According to EAM (force field), PtCu2Al (P4/mmm, No. 123) (remark: doubtful: it relaxed to a cell whose proportions differ from the given one's by over 8%) has a C44 of 62.30 GPa, an isotropic Poisson ratio (VRH) of 0.369, a longitudinal wave speed c_L in a polycrystal of 3.983 km/s, a polycrystalline shear wave velocity of 1.814 km/s and a θ_D from the mean sound velocity of 257.9 K.
According to GGA-PBEsol, HfIrPdIn (F-43m) has a C44 of 86.00 GPa, a direction-averaged ω_p of 4.743 eV, a directionally averaged resistivity–mean free path product of 11.74 10⁻¹⁶ Ω m² and an isotropic Poisson ratio (VRH) of 0.415.
According to PET-MAD-S 1.6 (machine-learned potential), NaRbTa2S4 (P-3m1) has a C44 of 42.21 GPa, an isotropic Poisson ratio (VRH) of 0.242, a longitudinal wave speed c_L in a polycrystal of 4.663 km/s, a polycrystalline shear wave velocity of 2.722 km/s and a θ_D from the mean sound velocity of 334.6 K.
At the HSE level, MgHfRhGa (F-43m, No. 216) shows a C44 of 67.80 GPa, an isotropic Poisson ratio (VRH) of 0.350, a longitudinal wave speed c_L in a polycrystal of 4.450 km/s, a polycrystalline shear wave velocity of 2.135 km/s and a θ_D from the mean sound velocity of 279.3 K.
At the PET-OMAD-S (machine-learned potential) level, In3BP3Sb (P3m1) shows a C44 of 24.03 GPa, an isotropic Poisson ratio (VRH) of 0.379, an empirically estimated Vickers hardness of 2.443 GPa, a longitudinal wave speed c_L in a polycrystal of 4.069 km/s, a polycrystalline shear wave velocity of 1.797 km/s and a θ_D from the mean sound velocity of 210.5 K.
According to SevenNet-l3i5 (machine-learned potential), NbVN (P4/nmm, No. 129) has a C44 of 99.86 GPa, an isotropic Poisson ratio (VRH) of 0.267, a longitudinal wave speed c_L in a polycrystal of 7.240 km/s, a polycrystalline shear wave velocity of 4.085 km/s and a θ_D from the mean sound velocity of 589.6 K.
According to GGA-PBEsol, Ga2Al4P3N3 (P3m1, No. 156) has a C44 of 49.11 GPa, an isotropic Poisson ratio (VRH) of 0.284, an empirically estimated Vickers hardness of 8.993 GPa, a longitudinal wave speed c_L in a polycrystal of 7.485 km/s, a polycrystalline shear wave velocity of 4.112 km/s and a θ_D from the mean sound velocity of 553.1 K.
At the PET-OMat-S (machine-learned potential) level, MgCd2HgO4 (R3m, No. 160) shows a C44 of 15.25 GPa, an isotropic Poisson ratio (VRH) of 0.393, a longitudinal wave speed c_L in a polycrystal of 4.203 km/s, a polycrystalline shear wave velocity of 1.766 km/s and a θ_D from the mean sound velocity of 235.5 K.
At the PET-OMat-S (machine-learned potential) level, ScAgS2 (P3m1, No. 156) shows a C44 of 14.65 GPa, an isotropic Poisson ratio (VRH) of 0.359, a longitudinal wave speed c_L in a polycrystal of 4.763 km/s, a polycrystalline shear wave velocity of 2.235 km/s and a θ_D from the mean sound velocity of 270.8 K.
At the GGA-PBEsol level, NaCu3O2 (P-3m1, No. 164) shows a C44 of 3.55 GPa.
According to SevenNet-0 (machine-learned potential), Li2SiTeO6 (R3, No. 146) has a C44 of 6.18 GPa and an isotropic Poisson ratio (VRH) of 0.337.
According to EAM (force field), Pt2Fe7 (P-31m, No. 162) (remark: doubtful: the cell is unstable against strain in DFT) has a C44 of 33.10 GPa, an isotropic Poisson ratio (VRH) of 0.395, a longitudinal wave speed c_L in a polycrystal of 3.958 km/s, a polycrystalline shear wave velocity of 1.649 km/s and a θ_D from the mean sound velocity of 243.2 K.
At the PET-MAD-S 1.6 (machine-learned potential) level, Be2Zn3S3Te2 (R3m, No. 160) shows a C44 of 31.51 GPa, an isotropic Poisson ratio (VRH) of 0.269, a longitudinal wave speed c_L in a polycrystal of 4.958 km/s, a polycrystalline shear wave velocity of 2.786 km/s and a θ_D from the mean sound velocity of 335.4 K.
At the GGA-PBEsol level, ordered Mg0.2Hg0.8Se (I-4, No. 82) shows a C44 of 21.28 GPa, an isotropic Poisson ratio (VRH) of 0.372, a longitudinal wave speed c_L in a polycrystal of 3.100 km/s, a polycrystalline shear wave velocity of 1.401 km/s and a θ_D from the mean sound velocity of 154.4 K.
According to PET-OMAD-S (machine-learned potential), Ag3Al (P-6m2, No. 187) has a C44 of 28.41 GPa, an isotropic Poisson ratio (VRH) of 0.374, a longitudinal wave speed c_L in a polycrystal of 4.106 km/s, a polycrystalline shear wave velocity of 1.839 km/s and a θ_D from the mean sound velocity of 243.4 K.
At the MACE-MPA-0 (machine-learned potential) level, Zn2NiSi (P63/mmc, No. 194) shows a C44 of 44.22 GPa, an isotropic Poisson ratio (VRH) of 0.327, a longitudinal wave speed c_L in a polycrystal of 5.499 km/s, a polycrystalline shear wave velocity of 2.791 km/s and a θ_D from the mean sound velocity of 389.9 K.
At the SG4 level, NiAlSb (F-43m, No. 216) shows a C44 of 49.54 GPa, an isotropic Poisson ratio (VRH) of 0.319, a longitudinal wave speed c_L in a polycrystal of 5.178 km/s, a polycrystalline shear wave velocity of 2.672 km/s and a θ_D from the mean sound velocity of 345.9 K.
At the PET-OMat-S (machine-learned potential) level, KCuTe (P-6m2) shows a C44 of 10.04 GPa, an isotropic Poisson ratio (VRH) of 0.241, a longitudinal wave speed c_L in a polycrystal of 3.465 km/s, a polycrystalline shear wave velocity of 2.024 km/s and a θ_D from the mean sound velocity of 215.9 K.
According to PET-OMat-S (machine-learned potential), Hg3S2Se (R3m) has a C44 of 13.84 GPa, an isotropic Poisson ratio (VRH) of 0.341, a longitudinal wave speed c_L in a polycrystal of 3.030 km/s, a polycrystalline shear wave velocity of 1.487 km/s and a θ_D from the mean sound velocity of 163.2 K.
According to EAM (force field), Pt4Ag3 (I4/mmm, No. 139) has a C44 of 54.21 GPa, an isotropic Poisson ratio (VRH) of 0.361, a longitudinal wave speed c_L in a polycrystal of 3.655 km/s, a polycrystalline shear wave velocity of 1.704 km/s and a θ_D from the mean sound velocity of 228.8 K.
At the EAM (force field) level, ZrTaFeAl3 (R3m, No. 160) (remark: doubtful: it relaxed to a cell whose proportions differ from the given one's by over 8%) shows a C44 of 40.12 GPa, an isotropic Poisson ratio (VRH) of 0.350, a longitudinal wave speed c_L in a polycrystal of 5.340 km/s, a polycrystalline shear wave velocity of 2.565 km/s and a θ_D from the mean sound velocity of 337.4 K.
According to SevenNet-l3i5 (machine-learned potential), BaPdPbSi2 (I4mm, No. 107) has a C44 of 19.41 GPa, an isotropic Poisson ratio (VRH) of 0.350, a longitudinal wave speed c_L in a polycrystal of 3.427 km/s, a polycrystalline shear wave velocity of 1.647 km/s and a θ_D from the mean sound velocity of 191.9 K.
According to MACE-MPA-0+D3(BJ) (machine-learned potential), HfZr2S3Se3 (P3m1, No. 156) has a C44 of 6.75 GPa and an isotropic Poisson ratio (VRH) of 0.271.
At the MACE-MPA-0 (machine-learned potential) level, KLuO2 (P63/mmc, No. 194) shows a C44 of 31.56 GPa, an isotropic Poisson ratio (VRH) of 0.253, a longitudinal wave speed c_L in a polycrystal of 4.844 km/s, a polycrystalline shear wave velocity of 2.784 km/s and a θ_D from the mean sound velocity of 369.1 K.
According to MACE-MPA-0 (machine-learned potential), Pt4GaSi (P4/mmm) has a C44 of 40.43 GPa, an isotropic Poisson ratio (VRH) of 0.401, a longitudinal wave speed c_L in a polycrystal of 3.858 km/s, a polycrystalline shear wave velocity of 1.569 km/s and a θ_D from the mean sound velocity of 209.2 K.
According to PET-OMat-S (machine-learned potential), Y3IrZn2Al3 (P-62m, No. 189) has a C44 of 57.25 GPa, an isotropic Poisson ratio (VRH) of 0.292, a longitudinal wave speed c_L in a polycrystal of 4.655 km/s, a polycrystalline shear wave velocity of 2.523 km/s and a θ_D from the mean sound velocity of 308.1 K.
According to Stillinger-Weber (force field), Cd7S4Te3 (R3m, No. 160) has a C44 of 26.22 GPa, an isotropic Poisson ratio (VRH) of 0.270, a longitudinal wave speed c_L in a polycrystal of 3.990 km/s, a polycrystalline shear wave velocity of 2.239 km/s and a θ_D from the mean sound velocity of 243.0 K.
According to PET-OMAD-S (machine-learned potential), LaPd2Si (R-3m, No. 166) has a C44 of 9.90 GPa, an isotropic Poisson ratio (VRH) of 0.400, a longitudinal wave speed c_L in a polycrystal of 3.976 km/s, a polycrystalline shear wave velocity of 1.625 km/s and a θ_D from the mean sound velocity of 202.8 K.
At the PET-OMat-S (machine-learned potential) level, LiYTe2 (P-3m1, No. 164) shows a C44 of 16.54 GPa, an isotropic Poisson ratio (VRH) of 0.225, a longitudinal wave speed c_L in a polycrystal of 3.325 km/s, a polycrystalline shear wave velocity of 1.981 km/s and a θ_D from the mean sound velocity of 213.1 K.
According to GGA-PBEsol, Cs2NiBr5 (I4mm, No. 107) has a C44 of 7.32 GPa, a maximum local spin moment of 0.644 μB, an isotropic Poisson ratio (VRH) of 0.287, a longitudinal wave speed c_L in a polycrystal of 2.082 km/s, a polycrystalline shear wave velocity of 1.139 km/s and a θ_D from the mean sound velocity of 115.0 K.
According to PET-OMAD-S (machine-learned potential), TaTi2Mo5 (I4/mmm, No. 139) has a C44 of 33.35 GPa, an isotropic Poisson ratio (VRH) of 0.390, a longitudinal wave speed c_L in a polycrystal of 5.032 km/s, a polycrystalline shear wave velocity of 2.135 km/s and a θ_D from the mean sound velocity of 287.9 K.
According to MACE-MPA-0+D3(BJ) (machine-learned potential), ordered MgSe0.4Te0.6 (R3m, No. 160) has a C44 of 11.36 GPa, an isotropic Poisson ratio (VRH) of 0.368, a longitudinal wave speed c_L in a polycrystal of 4.276 km/s, a polycrystalline shear wave velocity of 1.956 km/s and a θ_D from the mean sound velocity of 211.0 K.